Computed values

We ran SevenNet-0 (machine-learned potential) on RbTlSnF₆ in P3m1 and found that its bulk modulus B is 22 GPa.